Relaxed structures from a DFT study of Ru substituting for Si at the (101) twin boundary in C54 TiSi2

They can include metastable forms and reference structures, such as a clean host or a free molecule. Learned potentials proposed many of the starting structures, and made any amorphous part.

A periodic cell (RuSi111Ti56), relaxed in r2SCAN with the first 20 atoms held:
168
Lattice="8.228 4.885 0 -8.228 4.885 0 0 0 28.9399" pbc="T T T"
Si 2.457 2.661 0
Ti -3.067 2.868 0
Si -0.41 2.869 0
Si -6.571 5.103 0
Si 1.657 5.103 0
Si -3.704 5.312 0
Ti -1.047 5.31 0
Si 4.524 5.312 0
Ti 7.181 5.31 0
Si 2.457 7.546 0
Ti -3.067 7.753 0
Si -0.41 7.754 0
Ti 1.037 1.695 1.979
Ti -5.151 4.137 1.979
Ti 3.077 4.137 1.979
Ti 1.037 6.58 1.979
Ti 1.037 1.695 26.961
Ti -5.151 4.137 26.961
Ti 3.077 4.137 26.961
Ti 1.037 6.58 26.961
Si 0.29 4.135 2.037
Si -4.404 6.577 2.037
Si 3.824 6.577 2.037
Si 0.29 9.02 2.037
Si -1.759 1.705 2.066
Si -2.354 4.147 2.066
Si 5.873 4.148 2.066
Si -1.76 6.59 2.066
Si -0.305 0.542 4.126
Si -3.808 2.982 4.126
Ti -1.031 2.981 4.127
Si 1.761 2.954 4.093
Si 4.421 2.983 4.125
Si -5.875 5.397 4.092
Ti -3.084 5.422 4.126
Si -0.306 5.426 4.127
Si 2.353 5.396 4.092
Ti 5.144 5.424 4.128
Si 1.76 7.839 4.093
Ti -1.029 7.867 4.126
Si -2.363 1.821 6.203
Si 0.309 1.807 6.193
Si -4.427 4.244 6.189
Ti 1.027 4.247 6.173
Si 3.803 4.246 6.191
Si -1.752 4.263 6.2
Si 6.478 4.265 6.199
Ti -5.141 6.687 6.17
Si -2.359 6.706 6.194
Si 0.312 6.691 6.193
Ti 3.086 6.685 6.171
Ti 1.028 9.132 6.171
Si -3.794 5.522 8.246
Ti -1.029 0.652 8.287
Ti -3.085 3.085 8.291
Si -0.311 3.091 8.268
Si 2.358 3.081 8.252
Ti 5.141 3.087 8.274
Si -6.474 5.52 8.255
Ti -1.027 5.533 8.281
Si 1.746 5.52 8.255
Si 4.42 5.529 8.264
Si -0.312 7.976 8.26
Si 2.363 7.956 8.255
Ti 1.029 1.926 10.326
Ti -5.137 4.344 10.323
Ti 3.082 4.344 10.347
Si 0.299 4.362 10.34
Si -4.418 6.774 10.304
Ti 1.029 6.801 10.33
Si 3.818 6.781 10.347
Si 0.317 9.242 10.321
Si -1.765 1.938 10.384
Si -2.368 4.389 10.372
Si 5.864 4.37 10.356
Si -1.756 6.825 10.357
Si 4.365 3.145 12.309
Si -0.265 0.788 12.395
Si -3.8 3.196 12.434
Si 1.762 3.202 12.409
Si -5.854 5.632 12.369
Si 2.336 5.635 12.412
Si -0.322 5.683 12.435
Ti -1.021 8.121 12.425
Si 1.78 8.079 12.393
Ti -1.046 3.225 12.508
Ti -3.078 5.643 12.483
Ti 5.166 5.605 12.507
Si 0.375 2.048 14.47
Ti 2.981 1.998 14.47
Si -2.483 2.263 14.47
Ti -7.128 4.491 14.47
Si -4.463 4.493 14.47
Ti 1.024 4.492 14.47
Si 3.592 4.528 14.47
Si -1.676 4.809 14.47
Si 6.822 4.873 14.47
Ti 3.064 6.943 14.47
Si 0.301 6.963 14.47
Ru -2.806 7.946 14.469
Ti -1.045 3.226 16.431
Ti 5.167 5.604 16.433
Si -0.265 0.787 16.544
Si -3.799 3.195 16.506
Si 1.761 3.201 16.531
Ti -3.078 5.642 16.456
Si 2.337 5.634 16.528
Si -0.322 5.682 16.505
Ti -1.021 8.122 16.515
Si 1.778 8.079 16.547
Si 4.366 3.144 16.63
Si -5.853 5.632 16.57
Si -1.764 1.938 18.555
Ti 1.03 1.926 18.613
Ti -5.136 4.344 18.617
Ti 3.083 4.344 18.593
Si -2.367 4.388 18.567
Si 0.299 4.362 18.599
Si 5.864 4.369 18.583
Si -4.418 6.775 18.635
Si -1.755 6.824 18.583
Ti 1.03 6.801 18.61
Si 3.819 6.782 18.592
Si 0.317 9.242 18.618
Ti -3.085 3.085 20.648
Ti -1.028 0.652 20.653
Si -0.31 3.09 20.671
Si 2.359 3.081 20.688
Ti 5.142 3.087 20.665
Si -6.474 5.52 20.686
Si -3.793 5.521 20.694
Ti -1.027 5.532 20.658
Si 1.746 5.52 20.684
Si 4.421 5.529 20.676
Si -0.311 7.976 20.68
Si 2.364 7.957 20.685
Si -2.364 1.82 22.737
Si 0.309 1.807 22.747
Si 3.804 4.246 22.748
Si -1.752 4.262 22.739
Si 6.479 4.264 22.741
Si -2.359 6.705 22.746
Si 0.312 6.691 22.747
Si -4.426 4.244 22.75
Ti 1.028 4.247 22.767
Ti -5.14 6.687 22.77
Ti 3.086 6.685 22.768
Ti 1.029 9.132 22.769
Si -0.305 0.542 24.813
Si -3.807 2.982 24.814
Ti -1.031 2.98 24.812
Si 1.761 2.955 24.848
Si 4.421 2.982 24.815
Si -5.874 5.397 24.848
Ti -3.084 5.421 24.814
Si -0.306 5.425 24.813
Si 2.354 5.397 24.848
Ti 5.145 5.423 24.812
Si 1.76 7.839 24.847
Ti -1.029 7.866 24.814
Si -1.758 1.705 26.874
Si -2.355 4.147 26.874
Si 0.29 4.135 26.903
Si 5.873 4.148 26.873
Si -4.404 6.577 26.904
Si -1.759 6.59 26.873
Si 3.823 6.577 26.903
Si 0.291 9.02 26.903

A periodic cell (RuSi111Ti56), relaxed in r2SCAN with the first 20 atoms held:
168
Lattice="8.228 4.885 0 -8.228 4.885 0 0 0 28.9399" pbc="T T T"
Si 2.457 2.661 0
Ti -3.067 2.868 0
Si -0.41 2.869 0
Si -6.571 5.103 0
Si 1.657 5.103 0
Si -3.704 5.312 0
Ti -1.047 5.31 0
Si 4.524 5.312 0
Ti 7.181 5.31 0
Si 2.457 7.546 0
Ti -3.067 7.753 0
Si -0.41 7.754 0
Ti 1.037 1.695 1.979
Ti -5.151 4.137 1.979
Ti 3.077 4.137 1.979
Ti 1.037 6.58 1.979
Ti 1.037 1.695 26.961
Ti -5.151 4.137 26.961
Ti 3.077 4.137 26.961
Ti 1.037 6.58 26.961
Si 0.289 4.135 2.038
Si -4.405 6.577 2.038
Si 3.823 6.577 2.038
Si 0.288 9.021 2.039
Si -1.76 1.705 2.067
Si -2.356 4.147 2.067
Si 5.873 4.148 2.067
Si -1.759 6.59 2.067
Si -0.307 0.543 4.132
Si -3.81 2.982 4.131
Ti -1.034 2.981 4.129
Si 1.755 2.953 4.096
Si 4.416 2.984 4.128
Si -5.877 5.395 4.097
Ti -3.087 5.423 4.128
Si -0.31 5.426 4.129
Si 2.35 5.396 4.094
Ti 5.142 5.423 4.129
Si 1.757 7.838 4.094
Ti -1.032 7.867 4.128
Si -2.368 1.822 6.205
Si 0.301 1.807 6.205
Si -4.433 4.247 6.199
Ti 1.021 4.245 6.175
Si 3.795 4.248 6.192
Si -1.754 4.262 6.201
Si 6.47 4.262 6.2
Ti -5.148 6.69 6.178
Si -2.37 6.706 6.2
Si 0.306 6.69 6.195
Ti 3.079 6.688 6.176
Ti 1.021 9.129 6.17
Ti -1.03 0.644 8.279
Ti -3.09 3.09 8.291
Si -0.303 3.093 8.293
Si 2.349 3.078 8.267
Ti 5.136 3.085 8.289
Si -6.48 5.514 8.257
Si -3.818 5.53 8.26
Ti -1.04 5.529 8.281
Si 1.741 5.52 8.263
Si 4.417 5.529 8.265
Si -0.315 7.971 8.268
Si 2.359 7.96 8.259
Si -1.762 1.927 10.349
Ti 1.014 1.908 10.332
Ti -5.144 4.355 10.335
Ti 3.068 4.362 10.34
Si -4.42 6.803 10.326
Ti 1.015 6.803 10.336
Si 3.792 6.788 10.343
Si 0.285 9.241 10.335
Si -2.343 4.383 10.386
Si 0.288 4.367 10.438
Si 5.863 4.37 10.364
Si -1.715 6.8 10.391
Si -0.282 0.758 12.433
Si -3.852 3.164 12.433
Si 1.743 3.174 12.399
Si 4.38 3.223 12.415
Si -5.905 5.623 12.4
Si 2.12 5.621 12.402
Si 1.745 8.068 12.408
Ti -1.047 3.122 12.47
Ti -3.189 5.635 12.461
Ru -0.638 5.644 12.484
Ti 5.167 5.635 12.485
Ti -1.047 8.161 12.486
Si 3.701 4.462 14.447
Si 0.392 6.892 14.392
Si 0.4 2.013 14.478
Ti 3.079 2.01 14.463
Si -2.46 2.224 14.479
Ti 1.043 4.444 14.489
Ti -7.187 4.466 14.473
Si -4.517 4.45 14.483
Si -1.639 4.67 14.495
Si 6.572 4.673 14.498
Ti 3.063 6.892 14.46
Si -2.396 7.082 14.465
Si -0.292 0.751 16.519
Si -3.82 3.194 16.515
Ti -1.025 3.192 16.47
Si 1.773 3.172 16.548
Si 4.416 3.196 16.49
Si -5.87 5.62 16.538
Ti -3.069 5.639 16.457
Si -0.269 5.642 16.516
Si 2.363 5.617 16.537
Ti 5.158 5.636 16.466
Ti -1.025 8.079 16.475
Si 1.762 8.057 16.528
Si -1.751 1.935 18.574
Ti 1.035 1.906 18.608
Ti -5.142 4.346 18.602
Si 0.312 4.348 18.604
Ti 3.097 4.346 18.603
Si -2.354 4.375 18.572
Si 5.885 4.369 18.571
Si -4.41 6.786 18.593
Si -1.749 6.811 18.572
Ti 1.034 6.791 18.601
Si 3.814 6.788 18.606
Si 0.309 9.23 18.602
Ti -1.021 0.643 20.651
Ti -3.083 3.085 20.653
Si -0.307 3.084 20.673
Si 2.367 3.07 20.679
Ti 5.143 3.086 20.652
Si -6.47 5.511 20.68
Si -3.797 5.526 20.667
Ti -1.022 5.528 20.653
Si 1.756 5.511 20.678
Si 4.432 5.526 20.673
Si -0.306 7.969 20.673
Si 2.367 7.954 20.68
Si -2.358 1.817 22.737
Si 0.315 1.802 22.744
Si -4.421 4.245 22.742
Si 3.807 4.244 22.744
Si -1.748 4.259 22.737
Si 6.479 4.259 22.735
Si -2.36 6.702 22.736
Si 0.314 6.687 22.743
Ti 1.031 4.243 22.765
Ti -5.138 6.685 22.766
Ti 3.091 6.684 22.766
Ti 1.031 9.127 22.765
Si -0.304 0.539 24.811
Si -3.806 2.982 24.811
Ti -1.027 2.979 24.811
Si 1.762 2.953 24.846
Si 4.422 2.982 24.811
Si -5.872 5.396 24.846
Ti -3.083 5.422 24.81
Si -0.304 5.424 24.811
Si 2.355 5.396 24.846
Ti 5.146 5.421 24.81
Si 1.762 7.838 24.846
Ti -1.028 7.864 24.81
Si -1.758 1.704 26.873
Si -2.355 4.147 26.872
Si 0.29 4.135 26.902
Si 5.873 4.147 26.872
Si -4.404 6.577 26.902
Si -1.758 6.59 26.872
Si 3.825 6.577 26.902
Si 0.291 9.02 26.902

A periodic cell (RuSi111Ti56), relaxed in r2SCAN with the first 20 atoms held:
168
Lattice="8.228 4.885 0 -8.228 4.885 0 0 0 28.9399" pbc="T T T"
Si 2.457 2.661 0
Ti -3.067 2.868 0
Si -0.41 2.869 0
Si -6.571 5.103 0
Si 1.657 5.103 0
Si -3.704 5.312 0
Ti -1.047 5.31 0
Si 4.524 5.312 0
Ti 7.181 5.31 0
Si 2.457 7.546 0
Ti -3.067 7.753 0
Si -0.41 7.754 0
Ti 1.037 1.695 1.979
Ti -5.151 4.137 1.979
Ti 3.077 4.137 1.979
Ti 1.037 6.58 1.979
Ti 1.037 1.695 26.961
Ti -5.151 4.137 26.961
Ti 3.077 4.137 26.961
Ti 1.037 6.58 26.961
Si 0.29 4.135 2.037
Si -4.404 6.577 2.037
Si 3.824 6.577 2.037
Si 0.29 9.02 2.036
Si -1.759 1.705 2.065
Si -2.355 4.148 2.065
Si 5.873 4.148 2.066
Si -1.759 6.59 2.066
Si -0.306 0.542 4.126
Si -3.808 2.985 4.125
Ti -1.03 2.981 4.126
Si 1.76 2.955 4.091
Si 4.421 2.984 4.125
Si -5.874 5.398 4.09
Ti -3.084 5.425 4.125
Si -0.306 5.426 4.126
Si 2.354 5.397 4.092
Ti 5.144 5.424 4.126
Si 1.761 7.84 4.092
Ti -1.029 7.866 4.126
Si -2.362 1.82 6.199
Si 0.313 1.807 6.191
Si -4.425 4.248 6.191
Ti 1.029 4.247 6.169
Si 3.805 4.248 6.193
Si -1.752 4.264 6.198
Si 6.477 4.262 6.197
Ti -5.14 6.689 6.168
Si -2.361 6.705 6.199
Si 0.312 6.691 6.193
Ti 3.087 6.687 6.171
Ti 1.028 9.132 6.168
Ti -1.025 0.642 8.277
Ti -3.092 3.093 8.279
Si -0.314 3.091 8.258
Si 2.367 3.077 8.252
Ti 5.145 3.091 8.286
Si -6.468 5.517 8.25
Si -3.8 5.535 8.263
Ti -1.028 5.535 8.28
Si 1.751 5.519 8.254
Si 4.424 5.53 8.266
Si -0.312 7.972 8.263
Si 2.36 7.959 8.252
Si -1.762 1.919 10.335
Ti 1.04 1.915 10.316
Ti -5.139 4.355 10.32
Si 0.309 4.36 10.326
Ti 3.084 4.35 10.34
Si -4.409 6.792 10.336
Ti 1.031 6.805 10.328
Si 3.806 6.798 10.338
Si 0.306 9.242 10.335
Si -2.362 4.385 10.35
Si 5.868 4.375 10.366
Si -1.754 6.826 10.37
Si -0.247 0.768 12.414
Si -3.812 3.193 12.434
Ti -1.038 3.198 12.389
Si 4.406 3.194 12.445
Si -5.854 5.627 12.378
Si 2.344 5.633 12.382
Si -0.277 5.668 12.426
Si 1.746 8.081 12.401
Si 1.705 3.135 12.458
Ti -3.056 5.625 12.5
Ti 5.125 5.636 12.468
Ti -1.046 8.102 12.505
Ti 3.036 2.011 14.47
Si -2.386 2.245 14.47
Ru 0.183 2.218 14.471
Ti -7.175 4.534 14.47
Si -4.533 4.463 14.47
Si 3.698 4.46 14.47
Si -1.567 4.599 14.47
Ti 1.084 4.588 14.47
Si 6.69 4.83 14.471
Ti 3.07 6.908 14.47
Si 0.386 6.976 14.47
Si -2.448 7.124 14.47
Ti -3.056 5.626 16.44
Ti -1.045 8.101 16.436
Si -0.246 0.767 16.526
Si 1.704 3.134 16.482
Si -3.812 3.193 16.505
Si 4.406 3.194 16.495
Ti 5.125 5.636 16.472
Si -0.277 5.667 16.513
Si 1.745 8.081 16.54
Ti -1.037 3.198 16.551
Si -5.853 5.627 16.562
Si 2.344 5.633 16.558
Si -1.762 1.917 18.605
Ti 1.04 1.916 18.624
Ti 3.084 4.35 18.601
Ti -5.139 4.355 18.62
Si -2.362 4.385 18.59
Si 0.31 4.36 18.613
Si 5.868 4.374 18.574
Si -4.409 6.791 18.605
Si -1.753 6.826 18.571
Ti 1.031 6.805 18.613
Si 3.805 6.797 18.602
Si 0.307 9.243 18.606
Ti -1.025 0.642 20.663
Ti -3.092 3.092 20.661
Si -0.313 3.091 20.682
Si 2.367 3.077 20.689
Ti 5.144 3.09 20.654
Si -6.468 5.518 20.691
Si -3.801 5.535 20.677
Ti -1.027 5.535 20.66
Si 1.752 5.519 20.686
Si 4.424 5.529 20.674
Si -0.312 7.972 20.678
Si 2.36 7.959 20.688
Si -2.361 1.82 22.741
Si 0.313 1.807 22.749
Si -4.424 4.248 22.749
Si 3.805 4.248 22.747
Si -1.752 4.264 22.742
Si 6.477 4.262 22.743
Si -2.361 6.705 22.741
Si 0.312 6.691 22.747
Ti 1.029 4.247 22.771
Ti -5.14 6.689 22.772
Ti 3.087 6.687 22.769
Ti 1.028 9.133 22.773
Si -0.307 0.542 24.815
Si -3.808 2.984 24.815
Ti -1.03 2.981 24.814
Si 1.76 2.956 24.849
Si 4.421 2.984 24.815
Si -5.874 5.398 24.849
Ti -3.084 5.424 24.814
Si -0.306 5.426 24.815
Si 2.354 5.398 24.848
Ti 5.144 5.424 24.814
Si 1.761 7.84 24.849
Ti -1.028 7.866 24.814
Si -1.759 1.705 26.874
Si -2.355 4.148 26.875
Si 0.29 4.136 26.903
Si 5.873 4.148 26.874
Si -4.404 6.577 26.903
Si -1.759 6.59 26.874
Si 3.823 6.578 26.904
Si 0.29 9.02 26.903

A periodic cell (RuSi111Ti56), relaxed in r2SCAN with the first 20 atoms held:
168
Lattice="8.228 4.885 0 -8.228 4.885 0 0 0 28.9399" pbc="T T T"
Si 2.457 2.661 0
Ti -3.067 2.868 0
Si -0.41 2.869 0
Si -6.571 5.103 0
Si 1.657 5.103 0
Si -3.704 5.312 0
Ti -1.047 5.31 0
Si 4.524 5.312 0
Ti 7.181 5.31 0
Si 2.457 7.546 0
Ti -3.067 7.753 0
Si -0.41 7.754 0
Ti 1.037 1.695 1.979
Ti -5.151 4.137 1.979
Ti 3.077 4.137 1.979
Ti 1.037 6.58 1.979
Ti 1.037 1.695 26.961
Ti -5.151 4.137 26.961
Ti 3.077 4.137 26.961
Ti 1.037 6.58 26.961
Si 0.29 4.134 2.038
Si -4.405 6.576 2.037
Si 3.822 6.575 2.036
Si 0.292 9.019 2.037
Si -1.759 1.703 2.066
Si -2.354 4.146 2.065
Si 5.873 4.146 2.066
Si -1.759 6.588 2.066
Si -0.308 0.535 4.125
Si 1.761 2.946 4.091
Si -3.806 2.978 4.124
Ti -1.03 2.975 4.127
Si 4.422 2.976 4.126
Si -5.874 5.389 4.091
Ti -3.083 5.418 4.127
Si -0.306 5.419 4.128
Si 2.352 5.386 4.091
Ti 5.142 5.417 4.129
Si 1.765 7.831 4.091
Ti -1.027 7.859 4.129
Si -2.357 1.809 6.201
Si 0.314 1.793 6.192
Si -4.425 4.234 6.189
Ti 1.027 4.231 6.169
Si 3.804 4.232 6.194
Si -1.752 4.254 6.203
Si 6.477 4.254 6.2
Ti -5.139 6.676 6.171
Si -2.362 6.698 6.205
Si 0.317 6.676 6.192
Ti 3.095 6.67 6.16
Ti 1.023 9.119 6.166
Si -6.469 5.497 8.244
Si 1.758 5.488 8.249
Si 2.353 7.914 8.224
Ti -1.027 0.636 8.285
Ti -3.086 3.073 8.282
Si -0.309 3.076 8.266
Si 2.372 3.052 8.26
Ti 5.14 3.078 8.297
Si -3.806 5.521 8.271
Ti -1.021 5.52 8.282
Si 4.43 5.515 8.262
Si -0.313 7.96 8.261
Ti 1.043 1.898 10.331
Ti -5.16 4.3 10.274
Si 0.319 4.339 10.338
Ti 3.098 4.343 10.341
Ti 1.046 6.777 10.322
Si 3.819 6.77 10.338
Si 0.295 9.212 10.337
Si -1.744 1.913 10.384
Si -2.342 4.36 10.351
Si 5.882 4.374 10.377
Si -4.437 6.761 10.379
Si -1.762 6.813 10.361
Si -0.065 0.762 12.436
Si 1.767 3.144 12.434
Si -3.856 3.226 12.427
Ru -5.618 5.617 12.395
Si -0.255 5.648 12.425
Si 2.348 5.634 12.403
Si 1.751 8.123 12.368
Ti -1.039 3.2 12.479
Si 4.378 3.189 12.452
Ti -2.977 5.648 12.482
Ti 5.141 5.648 12.482
Ti -1.039 8.095 12.488
Si 0.405 2.054 14.488
Ti 3.061 2.087 14.546
Si -2.438 2.238 14.462
Ti -7.17 4.489 14.487
Si -4.544 4.504 14.458
Ti 1.058 4.49 14.483
Si 3.712 4.498 14.483
Si -1.658 4.674 14.485
Si 6.575 4.711 14.45
Si 0.426 6.926 14.467
Ti 3.08 6.926 14.475
Si -2.45 7.138 14.484
Ti -1.028 8.114 16.448
Si -0.298 0.786 16.524
Si -3.829 3.222 16.53
Ti -1.046 3.222 16.473
Si 4.407 3.235 16.544
Ti -3.095 5.666 16.459
Si -0.289 5.667 16.515
Ti 5.154 5.671 16.465
Si 1.736 3.226 16.578
Si -5.884 5.65 16.573
Si 2.361 5.654 16.555
Si 1.771 8.09 16.556
Ti 1.021 1.929 18.62
Si -1.762 1.96 18.583
Ti -5.145 4.371 18.617
Si -2.362 4.402 18.578
Si 0.3 4.375 18.613
Ti 3.084 4.373 18.618
Si 5.874 4.403 18.58
Si -4.425 6.814 18.621
Si -1.76 6.847 18.572
Ti 1.028 6.816 18.616
Si 3.809 6.814 18.613
Si 0.304 9.253 18.613
Ti -1.029 0.663 20.659
Ti -3.087 3.105 20.66
Si -0.312 3.105 20.681
Si 2.36 3.087 20.691
Ti 5.143 3.107 20.658
Si -6.477 5.527 20.689
Si -3.806 5.547 20.68
Si 1.748 5.529 20.688
Si 4.423 5.546 20.682
Ti -1.033 5.55 20.655
Si -0.311 7.989 20.678
Si 2.359 7.969 20.689
Si -2.363 1.832 22.743
Si 0.309 1.815 22.749
Si -1.754 4.274 22.74
Si 3.803 4.257 22.75
Si 6.474 4.274 22.742
Si -2.362 6.718 22.741
Si 0.308 6.699 22.748
Si -4.426 4.256 22.751
Ti 1.027 4.255 22.771
Ti -5.143 6.697 22.773
Ti 3.084 6.697 22.772
Ti 1.027 9.14 22.772
Si -0.306 0.548 24.816
Si -3.809 2.989 24.815
Ti -1.031 2.988 24.813
Si 1.76 2.96 24.849
Si 4.419 2.99 24.816
Si -5.875 5.402 24.85
Ti -3.084 5.43 24.813
Si -0.306 5.432 24.815
Si 2.353 5.403 24.85
Ti 5.143 5.429 24.815
Si 1.759 7.845 24.849
Ti -1.031 7.873 24.814
Si -1.759 1.708 26.874
Si 0.289 4.136 26.903
Si -2.356 4.151 26.874
Si 5.873 4.15 26.874
Si -4.404 6.579 26.904
Si -1.759 6.593 26.874
Si 3.825 6.579 26.904
Si 0.289 9.021 26.903

A periodic cell (RuSi111Ti56), relaxed in r2SCAN with the first 20 atoms held:
168
Lattice="8.228 4.885 0 -8.228 4.885 0 0 0 28.9399" pbc="T T T"
Si 2.457 2.661 0
Ti -3.067 2.868 0
Si -0.41 2.869 0
Si -6.571 5.103 0
Si 1.657 5.103 0
Si -3.704 5.312 0
Ti -1.047 5.31 0
Si 4.524 5.312 0
Ti 7.181 5.31 0
Si 2.457 7.546 0
Ti -3.067 7.753 0
Si -0.41 7.754 0
Ti 1.037 1.695 1.979
Ti -5.151 4.137 1.979
Ti 3.077 4.137 1.979
Ti 1.037 6.58 1.979
Ti 1.037 1.695 26.961
Ti -5.151 4.137 26.961
Ti 3.077 4.137 26.961
Ti 1.037 6.58 26.961
Si 0.292 4.134 2.034
Si -4.405 6.576 2.035
Si 3.824 6.576 2.039
Si 0.291 9.018 2.038
Si -1.762 1.699 2.065
Si -2.351 4.144 2.065
Si 5.873 4.143 2.066
Si -1.76 6.586 2.066
Si -0.306 0.532 4.129
Si 1.764 2.948 4.091
Si -3.804 2.976 4.126
Ti -1.022 2.969 4.12
Si 4.421 2.978 4.124
Si -5.873 5.391 4.093
Ti -3.088 5.418 4.124
Si -0.306 5.418 4.12
Si 2.353 5.392 4.096
Ti 5.142 5.417 4.127
Si 1.762 7.836 4.096
Ti -1.029 7.86 4.13
Si -2.357 1.803 6.199
Si 0.315 1.793 6.191
Si -4.426 4.239 6.194
Si -1.76 4.229 6.169
Ti 1.026 4.231 6.17
Si 3.805 4.238 6.192
Si 6.48 4.252 6.205
Ti -5.143 6.681 6.172
Si -2.357 6.696 6.191
Si 0.315 6.684 6.194
Ti 3.093 6.679 6.172
Ti 1.028 9.123 6.179
Ti -1.051 5.485 8.227
Si 1.77 5.5 8.236
Si 2.353 7.958 8.247
Ti -1.017 0.64 8.297
Ti -3.072 3.08 8.287
Si -0.304 3.065 8.27
Si 2.377 3.055 8.277
Ti 5.163 3.074 8.292
Si -6.469 5.514 8.265
Si -3.816 5.518 8.273
Si 4.432 5.517 8.271
Si -0.344 7.955 8.289
Ti 1.026 1.908 10.343
Ti -5.157 4.359 10.341
Si 0.264 4.364 10.338
Ti 3.081 4.35 10.345
Ti 1.115 6.795 10.34
Si 3.863 6.795 10.345
Si -1.767 1.938 10.381
Si 5.878 4.304 10.419
Si -2.366 4.453 10.355
Si -4.233 6.789 10.363
Ru -1.406 6.815 10.411
Si 0.263 9.215 10.366
Si -0.285 0.793 12.445
Si -3.822 3.223 12.445
Si 1.762 3.195 12.41
Si 4.402 3.224 12.444
Si 2.342 5.64 12.428
Si -5.86 5.654 12.402
Si -0.314 5.678 12.441
Si 1.787 8.098 12.438
Ti -1.029 3.215 12.492
Ti -3.069 5.664 12.515
Ti 5.165 5.663 12.501
Ti -1.07 8.162 12.62
Ti 3.059 2.046 14.484
Si 0.401 2.052 14.485
Si -2.467 2.264 14.489
Ti -7.183 4.499 14.486
Si -4.524 4.488 14.486
Ti 1.043 4.489 14.473
Si 3.705 4.489 14.49
Si -1.671 4.693 14.48
Si 6.562 4.756 14.529
Si 0.424 6.933 14.487
Ti 3.074 6.931 14.489
Si -2.488 7.156 14.507
Si -0.288 0.786 16.535
Si -3.826 3.224 16.527
Ti -1.04 3.224 16.468
Si 4.404 3.224 16.531
Ti -3.078 5.663 16.467
Si -0.297 5.666 16.518
Ti 5.141 5.669 16.487
Ti -1.037 8.109 16.461
Si 1.756 3.209 16.55
Si 2.351 5.649 16.551
Si -5.873 5.653 16.553
Si 1.76 8.094 16.55
Ti 1.029 1.93 18.614
Si -1.765 1.957 18.582
Ti -5.148 4.372 18.615
Si -2.355 4.4 18.581
Si 0.302 4.37 18.612
Ti 3.081 4.372 18.615
Si 5.873 4.397 18.583
Si -4.422 6.812 18.616
Si -1.76 6.842 18.578
Ti 1.029 6.814 18.613
Si 3.808 6.813 18.615
Si 0.303 9.253 18.614
Ti -1.029 0.661 20.659
Ti -3.089 3.104 20.659
Si -0.312 3.102 20.68
Si 2.36 3.087 20.689
Ti 5.141 3.103 20.658
Si -6.476 5.53 20.688
Si -3.805 5.545 20.681
Ti -1.029 5.547 20.656
Si 1.75 5.529 20.688
Si 4.422 5.544 20.68
Si -0.311 7.987 20.681
Si 2.36 7.971 20.688
Si -2.363 1.831 22.741
Si 0.309 1.814 22.749
Si -4.425 4.256 22.75
Si -1.753 4.273 22.74
Si 3.803 4.257 22.749
Si 6.475 4.273 22.741
Si -2.363 6.716 22.741
Si 0.31 6.699 22.749
Ti 1.027 4.255 22.771
Ti -5.143 6.697 22.771
Ti 3.085 6.697 22.771
Ti 1.027 9.14 22.771
Si -0.305 0.547 24.816
Si -3.81 2.989 24.815
Ti -1.031 2.987 24.813
Si 1.76 2.96 24.849
Si 4.419 2.989 24.815
Si -5.875 5.403 24.849
Ti -3.084 5.429 24.813
Si -0.306 5.432 24.815
Si 2.353 5.402 24.849
Ti 5.144 5.429 24.814
Si 1.76 7.845 24.849
Ti -1.031 7.872 24.813
Si -1.759 1.708 26.874
Si 0.289 4.136 26.904
Si -2.356 4.15 26.873
Si 5.872 4.15 26.874
Si -4.404 6.579 26.903
Si -1.759 6.593 26.874
Si 3.824 6.579 26.904
Si 0.29 9.021 26.903
